Calculated properties

Within RPBE//rev-vdW-DF2, the reaction HCOOH* + Cl* → HCOO* + HCl* on Mo(110) precovered with 5.3 Cl per nm² (1.12 nm² cell) (remark: an adsorbed state may be short-lived; the layer rearranges into a higher form than its reference, and a lower one may exist; only an estimate, as no saddle converged) is found to have an E_a,rev (from separately adsorbed products) of 0.60 eV.